compound; system; theory; remark; Ea (forward) [eV]; reverse barrier [eV]
a Si dangling bond (backed by two O and one Si) near the interface of SiO2 on Si(110); 1.4 Å into the amorphous SiO2 from interface 1, total charge -1, reaction: Si-H → bare Si + H in a nearby bond; DFT (r2SCAN); "one path at one site in one model; the bonds that change differ from those named; more than one step, with one saddle converged; a carrier stays in the bands, so the reacting atoms have another charge; the same calculation in HSE06 missed its lab check"; 2.92; 0.34